Calculated properties

2H-WSe2, +2.4% biaxial strain in the (0001) plane by PBE+D3(BJ) → lowest zone-center optical phonon frequency (negative if imaginary) 24.51 cm⁻¹
orthorhombic GeSnO3 (Amm2), at 7.5 GPa by PET-OMat-S (machine-learned potential) → lowest zone-center optical phonon frequency (negative if imaginary) -214.8 cm⁻¹
tetragonal HfZrO4 (P-4m2), +0.8% biaxial strain in the (110) plane by DFT (PBEsol) → lowest zone-center optical phonon frequency (negative if imaginary) 80.14 cm⁻¹, ⟨ε∞⟩ 5.348
trigonal CdHgSSe (P3m1), +0.75% uniaxial strain along [11-20] by Stillinger-Weber (force field) → lowest zone-center optical phonon frequency (negative if imaginary) 67.64 cm⁻¹
C15 ZrMo2 (Fd-3m), +1.6% biaxial strain in the (001) plane, other dimensions held by PET-OMat-S (machine-learned potential) → lowest zone-center optical phonon frequency (negative if imaginary) 155.3 cm⁻¹
Sr2TiOsS6 (I4/m) by MACE-MPA-0 (machine-learned potential) → lowest zone-center optical phonon frequency (negative if imaginary) -155.8 cm⁻¹
trigonal ZrSi5C6 (P31m) by GFN1-xTB (tight binding) → lowest zone-center optical phonon frequency (negative if imaginary) 148.7 cm⁻¹
orthorhombic MnFe2Pt2Ni7 (Pmmm) by PET-OMat-S (machine-learned potential) → lowest zone-center optical phonon frequency (negative if imaginary) 83.41 cm⁻¹
hexagonal TaNbN2 (P-6m2) by optB88-vdW → lowest zone-center optical phonon frequency (negative if imaginary) 175.9 cm⁻¹
rhombohedral Ba2BiTaO6 by r²SCAN+rVV10 → lowest zone-center optical phonon frequency (negative if imaginary) 24.28 cm⁻¹
tetragonal SnGeS2 (P4mm) by rVV10 → lowest zone-center optical phonon frequency (negative if imaginary) -89.17 cm⁻¹
cubic Cu3HgC (Pm-3m), +1.2% biaxial strain in the (001) plane by DFT (PBE) → lowest zone-center optical phonon frequency (negative if imaginary) 80.57 cm⁻¹
trigonal Se (P3_221) by rVV10 → lowest zone-center optical phonon frequency (negative if imaginary) 114.4 cm⁻¹
tetragonal ScCu2 (I4/mmm), at 5 GPa by PET-OMAD-S (machine-learned potential) → lowest zone-center optical phonon frequency (negative if imaginary) 178.5 cm⁻¹
In2AlSbAs2 (P3m1) by revPBE → lowest zone-center optical phonon frequency (negative if imaginary) 34.85 cm⁻¹
monoclinic Zr2Ti2Si3Ge (Pm) by MACE-MPA-0 (machine-learned potential) → lowest zone-center optical phonon frequency (negative if imaginary) 118.0 cm⁻¹